According to DFT-PBE, a freestanding sheet of Be3ZnSi4C4S4 (remark: doubtful) has an ionisation energy of 4.46 eV.
At the DFT (LDA) level, trigonal In2GaAs2Sb(11-20) surface [P3m1, #156] (8.8 Å thick) shows an ionisation energy of 4.95 eV.
Measurements on GaP (F-43m) find an ionisation energy of 5.86 eV. At the DFT-PBE level, hexagonal gallium phosphide(11-20) surface (7.8 Å thick) shows an ionisation energy of 5.55 eV.
According to DFT-PBE, tetragonal tungsten trioxide(100) surface [P4/ncc, #130] (13.2 Å thick) has an ionisation energy of 8.60 eV.
At the HSE06@PBE level, the (11-20) surface of Al2O3 [R-3] (9.7 Å film) shows an ionisation energy of 8.71 eV.
In experiments on SiO2 (amorphous), the ionisation energy is 9.4 eV. At the DFT-r2SCAN level, monoclinic silica(010) surface [Cc, #9] (4.4 Å thick) shows an ionisation energy of 8.71 eV.
At the PBE0@PBE level, monoclinic CaCd2C3N6(010) surface [C2/m, #12] (5.3 Å thick) shows an ionisation energy of 6.40 eV.
According to DFT-PBE, trigonal Al2GaAs3(11-20) surface [P3m1, #156] (8.0 Å thick) has an ionisation energy of 5.27 eV.
At the rev-vdW-DF2 level, a freestanding sheet of rucklidgeite (PbBi2Te4) [R-3m, #166] (thickness 1 layer) shows an ionisation energy of 5.59 eV.
At the PBE0@PBE level, rhombohedral yttrium orthoaluminate(11-20) surface [R-3c, #167] (10.6 Å thick) shows an ionisation energy of 8.13 eV.
According to DFT-PBEsol, B3 beryllium telluride(110) surface (5.9 Å thick) has an ionisation energy of 5.43 eV.
At the DFT-PBE level, a sheet of BiSbSeTe2 shows an ionisation energy of 5.25 eV.